Calculated properties

gas-phase reaction MoBr4 + SiH4 → MoHBr3 + SiH3Br; CCSD(T)//PBE0-D3(BJ) (remark: not checked against measurements; oxidative addition wasn't searched); enthalpy of activation at 298 K (one step, relative to separated reactants): 94.1 kJ mol⁻¹
gas-phase reaction SrCp2 + HF → SrCpF + CpH; ωB97M(2)//PBE0-D3(BJ) (remark: not checked against measurements; the saddle lies below the separated products; the reactants first form a complex; the barrier from the reactants' complex may be much higher); enthalpy of activation at 298 K (one step, relative to separated reactants): -32.7 kJ mol⁻¹
gas-phase reaction ScH3 + H2O → ScH2(OH) + H2; CCSD(T)//PBE0-D3(BJ) (remark: not checked against measurements; the reactants first form a complex; the barrier from the reactants' complex may be much higher); enthalpy of activation at 298 K (one step, relative to separated reactants): -109.9 kJ mol⁻¹
gas-phase reaction P(NHtBu)3 → P(NH2)(NHtBu)2 + Me2C=CH2; r2SCAN-D4//PBE0-D3(BJ) (remark: not checked against measurements); enthalpy of activation, ΔH‡, at T = 298 K for one step: 272.6 kJ mol⁻¹
vapor-phase ligand metathesis of PtCl2(CO)2 with AlI3 giving PtClI(CO)2 and AlClI2; PW6B95-D3(BJ)//ωB97X-D3(BJ) (remark: not checked against measurements; the saddle lies below the separated products); activation enthalpy at 298 K relative to the separated reactants on the singlet surface: -69.8 kJ mol⁻¹
gas-phase reaction AlMe2(NiPr2) → AlMe2(NHiPr) + propene; ωB97M(2)//PBE0-D3(BJ) (remark: not checked against measurements); enthalpy of activation, ΔH‡, at T = 298 K for one step: 281.2 kJ mol⁻¹
gas-phase reaction PH2(OEt) → PH3 + MeCHO; CCSD(T)//PBE0-D3(BJ) (remark: not checked against measurements); enthalpy of activation, ΔH‡, at T = 298 K for one step: 327.2 kJ mol⁻¹
gas-phase reaction SiH3Me → SiHMe + H2; CCSD(T)//PBE0-D3(BJ) (remark: the same calculation in ωB97M-V missed its lab check); enthalpy of activation, ΔH‡, at T = 298 K for one step: 257.4 kJ mol⁻¹